We ran DFT-PBEsol on tetragonal CuSc₃N₂S₂ (P4̄m2) (lattice parameters set to CuIn₃N₂S₂ values) (remark: without LO-TO splitting) and found that its top zone-centre optical mode is 534 cm⁻¹. When monoclinic Ag₂HgSnSSe₃ (Cm) is calculated with PET-OMAD-S (machine-learned potential) (remark: without LO-TO splitting), the top zone-centre optical mode is 305 cm⁻¹. When trigonal Nb₃VGa₂C₂ (P3m1) is calculated with DFT-r2SCAN, the computed band gap is 0.00 eV. We ran DFT-r2SCAN on tetragonal Mn₂PtPd (P4/mmm) (remark: not the ground state) and found that its volume per atom is 15.0 A^3/atom. We ran WC on Rb2Li2TeSe (Imma) (remark: doubtful: it includes the strain energy of another functional's geometry) and found that its ΔEf is -1.12 eV/atom. We ran PET-MAD-S 1.6 (machine-learned potential) on tetragonal LaAgTe (P4/nmm) (+1.5% [100] uniaxial strain) and found that its volume per atom is 30.2 A^3/atom. When monoclinic SrCaN₄ (C2) is calculated with HSE03, the B0 is 59 GPa. We ran DFT-HSE06 on trigonal TiTaS₃Se (P3m1) and found that its near-Fermi-level density of states (DOS, window half-width ≈ 0.2 eV) is 0.306 states/eV per atom. We ran DFT-PBEsol on Fe2CuAl3 (P4/mmm) (+1.5% uniaxial strain along [110]) and found that its volume per atom is 12.0 A^3/atom. When Mg2AgAlSe4 (I-42m) (+2.4% biaxial strain in the (001) plane) is calculated with DFT-r2SCAN, the out-of-plane strain ε⊥ for the (001) orientation is -3.631 %. We ran DD-r2SCANH on trigonal Mg₅CdO₆ (P3̄m1) (lattice parameters set to Mg₅ZnO₆ values) and found that its computed direct band gap is 6.100 eV. We ran BEEF-vdW on Nb2MoZn (P4/mmm) (-0.75% uniaxial strain along [110]) (remark: without LO-TO splitting) and found that its top zone-centre optical mode is 246 cm⁻¹. We ran r2SCAN+D3(BJ)-ATM on rhombohedral Ti₂Ge₅C₇ (R3m) (-2.4% (0001) biaxial strain) and found that its energy relative to the unstrained structure is 20.14 meV per atom and its mean in-plane stress (negative in compression) is -11.49 GPa. When ZnMg3SeTe3 (Pmm2) is calculated with DFT-PBEsol, the volume per atom is 30.1 A^3/atom. When LiZnAsO4 (I-4) is calculated with HSE06+BSE, the binding energy of the lowest zero-momentum exciton is 0.985 eV, the energy of the lowest optically active exciton is 4.574 eV and the 589 nm refractive index with excitonic contributions included is 1.758. We ran DFT-HSE06 on orthorhombic Fe₂MnPd (Cmmm) (remark: not the ground state) and found that its magnetic moment is 2.74 μ_B/atom.